We ran r2SCAN on an arsenic-on-oxygen substitution (3-fold site) in cotunnite hafnium oxide (#62) (sublattice concentration 1/16) and found that its net spin moment of the cell is 1 μB and its largest spin moment on one atom is 0.385 μB.